Calculated properties

compound  symmetry  method  remark  energy of mixing from HgGeTe and HgSiTe in the P3m1 structure [meV/atom]
Hg2SiGeTe2  Pm  N12-SX  doubtful: it includes the strain energy of another functional's geometry  2.033